Computed values

ωB97M-V//r2SCAN+rVV10 with a CCSD(T) cluster correction predicts that the ligand transfer F* + Sn(CH3)4 → CH3* + SnF(CH3)3, which hands CH3 to a top Si atom (originally bonded to 3 O and 1 F) on α-cristobalite SiO₂(101) with 4.9 × 10¹⁴ F atoms per cm² (1.63 nm² cell) (remark: r2SCAN+rVV10 missed its lab check on barriers) has an E(TS) − E(adsorbed state) of 2.02 eV, an energy of the TS referenced to the separated reactants of 1.61 eV, a barrier for the reverse step, starting from the adsorbed products of 1.82 eV and an effective activation energy Ea,eff (largest uphill climb from any state to a later one, desorption included) of 2.02 eV. PBE0-D3(BJ)/SMD//B3LYP-D4 predicts that the aqueous cleavage of the Si-N bond of SiF3-N(SiH3)2 (a cluster model of silicon nitride) by acid hydrolysis with H3O⁺ (6 further explicit waters, etchant at 1 mol/L, associative path) (remark: this method missed its lab check; probably too high, as the hydronium must stay beside the bond) has a Gibbs free energy of the fourth transition state (Si-N bond cleavage) relative to the separated reactants at 25 °C of 23.7 kJ/mol and a free energy of the product complex with respect to the isolated reactants at 25 °C of -4.5 kJ/mol. rev-vdW-DF2//r2SCAN+rVV10 gives the etch reaction SnF4(s) + H2O(g) → SnF3(OH)(g) + HF(g) of bulk SnF4 [I4/mmm] (remark: only r2SCAN+rVV10 has a lab check's verdict) a ΔE_overall per atom removed of 1.66 eV. CCSD(T)//ωB97X-D3(BJ) gives the gas-phase dissociation Sc(SiMe3)Cl2 → Sc(SiMe3)Cl + Cl (remark: not checked against measurements) a bond dissociation energy D_0 of 5.36 eV. RPBE gives near-interface Si dangling bond (back bonds: 2 Si, 1 O) in HfO₂ on Si(001) (0.6 Å into the Si from interface 2, the lower (001) face of Si against HfO2, total charge 0, reaction: Si• + H2 → Si-H + H) (remark: one path at one site in one model; the same calculation in HSE06 missed its lab check) a reaction energy ΔEr with non-interacting reactants and non-interacting products of 1.19 eV. LC-ωPBE-D3(BJ)/SMD//B3LYP-D4 predicts that the aqueous cleavage of the Si-C bond of Si(OH)F2-CH3 (a cluster model of a low-k organosilicate) by NH2O⁻ (3 further explicit waters, etchant at 1 mol/L, associative path) (remark: this method missed its lab check) has a Gibbs free energy of activation ΔG‡ at 25 °C for the greatest climb from the reactants or any previously reached minimum (whether or not on the path) of 123.5 kJ/mol and a base-10 logarithm of the per-bond Eyring rate in s⁻¹ at 25 °C and an etchant concentration of 1 mol L⁻¹ of -8.8. HSE06 on r2SCAN geometries predicts that a Zn atom (bonded to 5 O; to 4 O without the defect; 3.79 Å from the defect) at an O vacancy with one H 2.7 Å away (charge -1; as H on metal; the missing O was bonded to 1 In, 1 Ga and 1 Zn; the metals nearest to the vacant site are Zn at 1.8 Å, In at 1.8 Å, In at 2.8 Å, In at 2.9 Å and Ga at 3.1 Å) in In-Ga-Zn oxide (amorphous, 4:2:3 metal atomic ratio) (remark: such values missed their lab check; a learned potential made the glass; metals trap two of the electrons, and in HSE06 such forms are almost never as stable as charge +1) has a ⁶⁷Zn quadrupole coupling constant (C_Q) of 13.9 MHz. r2SCAN meta-GGA gives Ti on the Hf site next to F on the O site in zircon-type HfSiO₄ (in its lowest form at each charge) (remark: not checked against measurements) a (0/−1) defect level above the top of the valence band of 5.05 eV, a shift per unit pressure of the (0/-1) defect level measured from the valence band edge, ET − EV of 39 meV/GPa and a pressure coefficient of the energy separation from the (0/-1) level up to the CBM of -14 meV/GPa. r2SCAN+rVV10 on rev-vdW-DF2 geometries predicts that an ordered monolayer of the carboxylic acid C13H26O2 (R-COOH → RCOO* + ½ H2, R = dodecyl) on adsorbate-free Ti(0001) surface (remark: not checked against measurements; r2SCAN+rVV10's magnetism here may be an artefact; a small difference, which magnifies errors; at one density or more, a carboxylate has bent over, and binds through its carbon too; at one density or more, without spin, though the layer may be magnetic) has a reaction energy per additional molecule as coverage goes from 3.85 to 4.49 nm⁻² (negative if favourable) of -6.4 eV and a reaction energy per additional molecule as coverage goes from 4.49 to 5.39 nm⁻² (negative if favourable) of -4.1 eV. HSE06 hybrid DFT predicts that a N vacancy defect next to Be on the Ga site in wurtzite GaN [P6₃mc, no. 186] (charge +1, spin 1/2, about C3v symmetry, nucleus: N with 4 Ga at 1.90 to 1.98 Å, 1.9 Å from the atom with the most spin, mean of 6 alike) (remark: this charge is never the stable one) has an atomic p spin population ρp (PAW sphere) of 0.015 electrons. RPBE//rev-vdW-DF2 predicts that the reaction HF* → F* + H* on Si-terminated Mo3Si(110) precovered with 8.9 F per nm² (1.35 nm² cell) (remark: the surface itself rearranges; it binds differently on the clean surface) has a difference in gas-referenced transition-state energy between the covered and clean surfaces (covered − clean) of 0.10 eV. PBE0-D3(BJ)/SMD//B3LYP-D4 gives Si-N cleavage by F⁻(aq) + NH₄⁺(aq) in Si(OH)F₂-NHSiH₃ (SiN cluster model) (3 further explicit waters, etchant at 1 mol/L, its parts already together, associative path) (remark: this method missed its lab check) a ΔG(separated reactants → reactant complex) at 25 °C of 9.7 kJ/mol, a Gibbs energy of activation Δ‡G for TS1 measured from the isolated reactants (formation of the Si-F bond, 25 °C) of 25.3 kJ/mol, a relative Gibbs energy of intermediate 1 (adduct, 25 °C, separated reactants = 0) of -11.0 kJ/mol, a Gibbs free energy of TS2 (2 H transfers) relative to the separated reactants at 25 °C of 28.0 kJ/mol, a Gibbs free energy of the second intermediate (adduct) relative to the separated reactants at 25 °C of 12.9 kJ/mol and a Gibbs energy of the third reaction intermediate (adduct) minus the summed Gibbs energies of the individual reactants at 25 °C of 18.3 kJ/mol. PBEsol ΔSCF on r2SCAN+rVV10 geometries gives an F atom (bonded to Si of the surface; F-surface Si 1.57 Å) of the adsorbed product of the step WF5* → WF4* + F* (earlier: WF6 dissociates at its bond to F) on pristine (0001) facet of β-phase Si₃N₄ (coverage 0.67 per nm²) (remark: its lab check passed, but had no case like this; the surface is metastable, as it has a lower form; the product may have lower forms) a F 1s core ionization energy (relative to the vacuum level of the surface with no adsorbate, calibrated using one experimental peak) of 690.90 eV. DFT-LDA predicts that a parallel bilayer of CdI2-type ZnCl2 on PtS2 sliding from AbC AbC to AbC BcA stacking (sites lettered from the bottom, anions in capitals, strained to a common lattice) (remark: not checked against measurements) has a lattice const. of 3.499 Å, a change in the electrostatic potential rise from the vacuum below to the vacuum above of -93.7 mV, a switchable vertical polarization in 2D (half the absolute difference in areal dipole density between the two states) of 0.415 pC/m, a sliding energy barrier from AbC BcA stacking of 13.32 meV per unit cell, a sliding barrier per area (out of AbC BcA stacking) of 1.256 meV/Å² and an interlayer sliding barrier out of the AbC AbC stacking of 12.36 meV per unit cell. r2SCAN meta-GGA predicts that Hg at a substitutional site in diamond-cubic Ge (in its lowest form at each charge) has a diagonal component of the isotropic elastic dipole tensor, P11 = P22 = P33 (charge state -2, EF at VBM, positive for lattice expansion) of 5.4 eV. TASK gives near-interfacial V_O in an amorphous Al₂O₃/InGaZnO₄ bilayer, both layers amorphous (0.4 Å into the amorphous Al2O3 from interface 2) (remark: one site in one model; one charge is only metastable; the defect moves or rebonds away from this site; includes a wider rearrangement of the stack; an unsure charge correction; a lower structure may be missing; the same calculation in HSE06 missed its lab check) a thermodynamic charge-state transition energy (+2/0) measured from the valence band top of amorphous InGaZnO₄ of 3.10 eV. r2SCAN meta-GGA gives N diffusion along the Ir(111)/Al-terminated α-Al₂O₃(0001) coincidence interface (matched at 3:1 surface cells, rotated by 30°, Al2O3 strained by -1.1% and -1.1%) (remark: this method missed its lab check; an idealized interface; the cell's two interfaces act on each other across the thin layer) an activation energy for migration of interstitial N along [1̄01] of 1.42 eV and an activation energy for migration of interstitial N along [12̄1] of 1.42 eV. r2SCAN meta-GGA predicts that an O atom (bonded to 1 In and 2 Ga; 2.68 Å from the defect) at an O vacancy with one H 2.8 Å away (charge -1; as H on metal; the missing O was bonded to 2 In, 1 Ga and 1 Zn; the metals nearest to the vacant site are In at 1.5 Å, In at 2.1 Å, Zn at 2.2 Å, Ga at 2.2 Å and Ga at 3.4 Å) in In-Ga-Zn oxide (amorphous, 3:1:2 metal atomic ratio) (remark: not checked against measurements; a learned potential made the glass; metals trap two of the electrons, and in HSE06 such forms are almost never as stable as charge +1; without the cell's charged background, about 0.2 eV higher per unit of positive charge; with the core hole its sign may differ) has an initial-state contribution to the O 1s binding energy shift from the average over O atoms in the defect-free film of 0.33 eV and an initial-state oxygen 1s core-electron binding energy minus that of the same atom without the defect of 0.26 eV. rev-vdW-DF2 gives a single Bi adatom on monolayer WS2 (remark: the same calculation in r2SCAN+rVV10 missed its lab check on metal adatoms; a closer site of lower spin may have been missed) an atomic adsorption energy with respect to the isolated atom (negative means binding) of -0.334 eV. rev-vdW-DF2 gives the elementary step AlH(CH₃)Cl* → AlH(CH₃)* + Cl* on the Al/Cu-terminated θ-CuAl₂(101) surface a r(Al···Cl) of the scissile bond in the transition structure of 3.16 Å, an imaginary frequency of the transition state (magnitude, rigid slab) of 69 cm-1, a Bader charge on the adsorbate in the transition state (net) of -0.46 e and a zero-point vibrational energy correction to the forward reaction barrier of -0.02 eV. r2SCAN meta-GGA predicts that an O atom (neighbours Ga at 1.85 Å (which has 4 O), Zn at 1.99 Å (4 O), Zn at 2.00 Å (4 O), In at 2.44 Å (5 O); 1.94 Å from the defect) at an O vacancy (charge +2; the missing O was bonded to 1 In and 2 Zn; nearest metals Zn at 2.0 Å, In at 2.2 Å, Zn at 2.4 Å, Ga at 2.7 Å and Ga at 2.7 Å) in am-InGaZnO₄ (remark: such values missed their lab check; a learned potential made the glass) has a C_Q(¹⁷O) of -1.49 MHz and a quadrupole asymmetry parameter η of 0.40. rev-vdW-DF2 gives Zr in place of one Al atom 4.7 Å below the Al(111) surface a z(Zr) − z(top atoms of clean surface) of -4.75 Å, a displacement Δr of Zr from its nominal lattice site of 0.05 Å, a Zr–Al nearest-neighbour distance of 2.88 Å, an AIM atomic charge q_Zr of 0.67 e and a maximum host-atom displacement Δr_max of 0.06 Å. TASK on r2SCAN geometries predicts that ZnO (P63mc) with Mo on 1.39% of the Zn sites (5.9×10²⁰ cm⁻³) (periodic array of neutral dopants, at the undoped r2SCAN lattice, site symmetry 3m, no spin-orbit coupling) (remark: not checked against measurements) has a mean position of the second-lowest majority-spin-channel Mo-d state in the conduction band with respect to the valence-band top of 3.60 eV, an E − EV at the bottom of the second-lowest majority-spin Mo d conduction-band level of 3.33 eV, an E_top of the second-lowest majority-spin Mo d conduction-band level − E_VBM of 4.11 eV, an occupancy of the second-lowest spin-majority Mo d band inside the conduction band of 0.0 % and a fraction of the second-lowest majority-spin Mo d conduction-band state localized on Mo of 52 %. DFT-LDA gives a PtSSe/SnS₂ van der Waals bilayer sliding from AbC AcB to AbC BaC stacking, upper PtSSe layer with Se facing SnS₂, S facing vacuum and Pt in between (sites lettered from the bottom, anions in capitals, strained to a common lattice) (remark: not checked against measurements; the LDA lacks long-range dispersion) an Eb (AbC AcB stacking) of 11.97 meV/Å^2. harmonic transition-state theory on optB88-vdW//rev-vdW-DF2 predicts that the dissociation of AlH(CH₃)₂* into Al(CH₃)₂* and H* on the Al-terminated RuAl(100) surface precovered with 14.9 Al atoms/nm² (1.07 nm² cell) (remark: the same calculation in rev-vdW-DF2 missed its lab check on clean surfaces' barriers; the barrier may be too high, as the path starts above the reactants' lowest state; the layer is metastable) has a log10 of the forward rate coefficient in s⁻¹ at 200 °C of 8.7, a log10 of the forward rate coefficient in s⁻¹ at 300 °C of 9.4, a log10 of the forward rate coefficient in s⁻¹ at 400 °C of 9.8, a log₁₀(k_−1/s⁻¹), reverse step, per site with θ = 1 for each reacting adsorbate, T = 300 °C of 10.0 and a log10 of the reaction probability per gas-surface collision at 300 °C of 0.0. DFT (PBEsol) predicts that a 3-atom Sb cluster on monolayer 1T-HfS2 (unreacted with the surface) (remark: the same calculation in r2SCAN+rVV10 missed its lab check) has an E_upright/heaped − E_flat of 1.25 eV. rev-vdW-DF2//r2SCAN+rVV10 gives HNMe2 adsorbed on hydroxylated MgO(111), with 13.1 bridging OH per nm² (coverage 1.09 per nm², intact) (remark: not checked against measurements) an adsorption energy E_ads (negative = exothermic) of -0.38 eV. HSE06 on r2SCAN geometries predicts that a Zn atom (bonded to 4 O; 3.96 Å from the defect) at an O vacancy (charge +2; the missing O was bonded to 3 In; nearest metals In at 2.2 Å, In at 2.4 Å, In at 2.7 Å, Zn at 2.9 Å and In at 3.4 Å) in In-Zn-O in the amorphous phase (In:Zn at. ratio 5:1) (remark: such values missed their lab check; a learned potential made the glass) has a ⁶⁷Zn quadrupole coupling constant (C_Q) of 21.0 MHz. DFT (PBEsol) gives polar orthorhombic (Pca21) ZrO2 with Ba on 3.12% of the cation sites and Mo on 3.12% of the cation sites (stress-free, one quasi-random Zr30BaMoO64 cell, single domain, axis 1 the long one and 3 along the polarization as counted from fluorite) (remark: not checked against measurements; uncertain, as one strain is very soft) a d33 of -3.5 pm/V, a d31 of -7.4 pm/V, a d32 of -2.0 pm/V, a d15 of -4.3 pm/V and a d24 of 12.4 pm/V. RPBE ΔSCF on r2SCAN+rVV10 geometries gives a C atom (in C9H15Pt; bonded to 3 C and Pt) of the adsorbed product of the step Pt(MeCp)Me3 → C9H15Pt* + H* (Pt(MeCp)Me3 dissociates at a C-H bond of the ring's methyl) on bare Pt(111) slab (coverage 0.94 per nm²) (remark: its lab check passed, but had no case like this; the program warned about the relaxation's electronic state; the product may have lower forms) a C 1s core-level binding energy relative to EF (calibrated against one experimental peak) of 284.60 eV. LAK on r2SCAN geometries gives a Ga atom (bonded to 4 O; 2.56 Å from the defect) at an O vacancy (charge +2; the missing O was bonded to 2 Ga and 1 Zn; nearest metals Zn at 2.1 Å, Ga at 2.4 Å, Ga at 2.6 Å, Ga at 2.9 Å and Ga at 3.2 Å) in Ga-Zn-O in the amorphous phase (Ga:Zn at. ratio 5:1) (remark: such values missed their lab check; a learned potential made the glass) a ⁷¹Ga C_Q of 25.0 MHz. RPBE//rev-vdW-DF2 gives the reaction TaI5(g) + NH3(g) → TaN(s) + 3/2 H2(g) + 5/2 I2(g) (remark: this method missed its lab check, putting depositions too far uphill) a ΔE_rxn (electronic) of 2.17 eV, a Gibbs free energy of reaction at 200 °C and 1 bar partial pressure of each gas of 0.83 eV, a Gibbs free energy of reaction at 300 °C and 1 bar partial pressure of each gas of 0.62 eV and a Gibbs free energy of reaction at 400 °C and 1 bar partial pressure of each gas of 0.41 eV.